DFT results

Ag2ZrI8 (space group C2/m)
functional: r2SCAN+rVV10
energy of formation: -0.5 eV per atom

AcPdTaO6 (space group P-31c)
functional: DFT (r2SCAN)
energy of formation: -2.5 eV per atom